Computed values

gaseous SnH2I, name: dihydridoiodotin / binary-encounter-Bethe (BEB) theory on G0W0 levels//ωB97X-D3(BJ) (remark: not checked against measurements) / rate coefficient for ionization by electron impact (Maxwell–Boltzmann distribution, k_BT_e = 2 eV) 7.2e-16 m³/s / rate coefficient for ionization by electron impact (Maxwell–Boltzmann distribution, k_BT_e = 3 eV) 4.8e-15 m³/s / rate coefficient for ionization by electron impact (Maxwell–Boltzmann distribution, k_BT_e = 5 eV) 2.6e-14 m³/s / rate coefficient for ionization by electron impact (Maxwell–Boltzmann distribution, k_BT_e = 10 eV) 1.1e-13 m³/s
atomic N adsorbed on hydroxylated MgO(111), with 13.1 bridging OH per nm², coverage 1.09 per nm² / rev-vdW-DF2//r²SCAN+rVV10 (remark: not checked against measurements; at best metastable, as a reacted form is lower in r2SCAN+rVV10) / adsorption energy E_ads (negative = exothermic) -0.14 eV / energy of adsorption from half an isolated N2 molecule 5.01 eV
InAs (F-43m) with Ca replacing 1.56% of the In atoms (2.8×10²⁰ cm⁻³), periodic array of neutral dopants, at the undoped r2SCAN+rVV10 lattice, no spin-orbit coupling / LAK on r²SCAN geometries (remark: the same calculation in HSE06 missed its lab check) / blue shift of the absorption edge 0.267 eV / free-hole optical mass m_opt 0.539 m_e / bare free-carrier plasmon energy 0.843 eV
amorphous In-Ga-Zn oxide (In:Ga:Zn = 4:1:1), O atom (bonded to 3 In; 3.10 Å from the defect) at interstitial H (charge +1; as a hydroxyl; nearest metals Ga at 2.6 Å, In at 2.6 Å, In at 2.8 Å, In at 3.0 Å and In at 3.3 Å) / HSE06 on r²SCAN geometries (remark: such values missed their lab check; a learned potential made the glass; the structure isn't a minimum in HSE06; includes a lasting rearrangement of the glass) / oxygen-17 quadrupolar coupling C_Q 4.35 MHz
cubic BAs, C-on-As substitution neighboring an As antisite on the B site (C_As–As_B), in its lowest form at each charge / r2SCAN (remark: not checked against measurements) / P_min (q = -1, EF at VBM), lowest principal value of the elastic dipole tensor Pij (P > 0 for expansion) -4.4 eV / elastic dipole P_mid (intermediate eigenvalue, positive for outward expansion of the crystal), charge -1, EF = VBM -4.4 eV / largest principal value of the elastic dipole tensor in charge state -1 with the Fermi level at the VBM (positive for lattice expansion) 12.1 eV
Cl loss from NiCl2* to give NiCl* and Cl* on the Si-terminated (111) facet of NiSi2 already carrying 6.1 I adatoms per nm², 1.15 nm² cell / RPBE//rev-vdW-DF2 (remark: a bond is so stretched that an adsorbate may be little more than its pieces; further bonds break past the saddle) / ETS − EIS, with the adsorbed reactant as initial state 0.10 eV
gaseous Cu(acac)(NMe3)⁺, cation of: (acetylacetonato)(trimethylamine)copper / ωB97M-V//ωB97X-D3(BJ) / spin multiplicity of the ground state 2
rock-salt MgO with 4 Be for Mg in 16 formula units, one quasi-random cell, (001) film clamped to the lattice of NbN, space group P1, pseudocubic axes a ≤ b / LDA (remark: not checked against measurements; the rock-salt cell is far from its ideal form; the film keeps a shear from its dopants' order) / lattice parameter a 4.348 angstrom / unit-cell dimension b 4.350 angstrom / cell parameter along the c axis 3.891 angstrom
AlSc (#221), Ir diffusion by exchange with a vacancy, on Sc's site, paired with a vacancy of Sc, rich limits set by the pure elements or spontaneous vacancies, ignoring other compounds / optB86b-vdW on r²SCAN geometries (remark: the same calculation in r2SCAN missed its lab check; may not be converged with the cell's size; diffusion in real samples may be far faster) / Ea for diffusion, equilibrium cv, Sc-rich 2.23 eV / Ea for diffusion, equilibrium cv, Al-rich 1.28 eV
reaction AlH(CH3)2* → AlH(CH3)* + CH3* on Al/Ni-terminated NiAl(110) precovered with 3.0 (EtCp) per nm², 1.64 nm² cell / r²SCAN+rVV10//rev-vdW-DF2 (remark: this method puts whole depositions too far uphill; an adsorbed state may be short-lived) / ΔE_rxn (species adsorbed separately) 0.22 eV
Cu (Fm-3m), Co-O pair (Co on Cu's site and interstitial O), 108-site supercell, 1.91 Å apart, sharing 4 host neighbours, O beside 5 Cu / r2SCAN (remark: not checked against measurements; a lower filling of the d orbitals may be missing) / Eb (positive if bound) 0.199 eV
OH-terminated amorphous SiO2 (4.1 OH nm⁻²), reaction (O)2AlCl* + H2O → (O)2Al(OH)* + HCl (co-reactant's ligand exchange; following O-H* + AlCl3 → O-AlCl2* + HCl and then O-H* + O-AlCl2* → (O)2AlCl* + HCl; the grafted Al is bonded to two O and one OH of the surface), 1.45 nm² cell / r²SCAN+rVV10 (remark: one patch of a glass that a learned potential made) / vacuum-aligned highest occupied eigenvalue of the initial slab -8.22 eV / slab LUMO energy relative to vacuum before the reaction step -2.37 eV / slab HOMO energy vs. vacuum after reaction (any gas-phase product removed) -8.30 eV / lowest unoccupied eigenvalue of the final-state slab (E_vac = 0, any gas-phase product removed) -2.22 eV
Ti substituting for Si at the coincidence interface of C54 TiSi2(001) with N-terminated wurtzite AlN(000-1), substituting for Si 2.8 Å from the interface plane, one antisite atom per 0.79 nm², matched at 4:9 surface cells, rotated by 0.1°, AlN strained by 2.5% and 1.9%, with a the shortest axis and c the longest / r2SCAN (remark: not checked against measurements; an idealized interface, with no sites tried inside the AlN) / energy change on moving the solute from a substitutional site in bulk TiSi2 to the segregation site -2.30 eV
m-phase HfO2(001) contacted on both sides by Ti3AlC(001), O atom (bonded to 3 Hf at 2.01 to 2.22 Å; 2.5 Å from the defect's centre; 4.9 Å into the monoclinic HfO2(001) from the electrode's outer plane) at F on O's site (2.7 Å into the monoclinic HfO2(001) from the electrode's outer plane) in a stack / PBEsol ΔSCF on r²SCAN geometries (remark: atoms' shifts narrowly missed their lab check; one small model of the interface; atoms move off their sites; the stack's own moments are left out) / defect-induced shift in the O 1s binding energy of the same atom -0.29 eV / O 1s core-level shift in the initial-state approximation, with respect to the same atom in the absence of the defect -0.44 eV / final-state component of the O 1s CLS vs. the same atom in the defect-free cell 0.15 eV
clean m-ZrO2(-111), surface Zr atom (bonded to 6 O and H; 1.1 Å below the adsorbate-free surface's top heavy atom) beside intact adsorbed SiH3(NiPr2), coverage 0.75 per nm² / r²SCAN ΔSCF on r²SCAN+rVV10 geometries (remark: its lab check passed, but had no case like this; less sure for a transition metal in a compound) / binding energy offset of the zirconium 3d5/2 photoemission peak from the substrate's own peak 0.02 eV / ΔBE_initial(Zr 3d5/2) vs. substrate peak 0.00 eV / core-hole screening contribution to the Zr 3d5/2 BE shift relative to the substrate signal 0.02 eV
a free-standing (001) film of 6 cation layers cut from antipolar orthorhombic (Pbca) HfO2, indexed on a 10.0 × 5.2 × 5.0 Å cell, at +3% biaxial strain, bare / r²SCAN+rVV10 (remark: not checked against measurements; it may have no barrier to the lower form; only metastable) / surface energy per unit area (mean of both faces, relative to the equally strained crystal) 2.07 J/m² / energy with respect to strain-free monoclinic bulk (P21/c) 709.6 meV per cation / E − E_min (E_min: lowest energy found for this film) 66 meV per cation / magnitude of the vacuum potential step across the slab 0.00 eV